r²SCAN gives Cd2Zn [Fm-3m] a magnetic moment per atom of 0.00 Bohr magnetons per atom.